{"compound": "La2O5Re", "space_group": "I4/m, No. 87", "method": "DFT (r2SCAN)", "net magnetic moment [μB per atom]": 0.00}
{"compound": "GeHf2O8Zr", "space_group": "I-42m, No. 121", "method": "hybrid DFT (HSE06)", "theoretical band gap [eV]": 6.04}
{"compound": "schafarzikite-type MgO4Sb2", "method": "hybrid DFT (HSE06)", "theoretical least direct gap [eV]": 3.42, "theoretical band gap with spin-orbit coupling [eV]": 3.40}
{"compound": "O9Ra3Se2", "space_group": "P63/mmc, No. 194", "method": "hybrid DFT (HSE06)", "theoretical band gap [eV]": 3.90}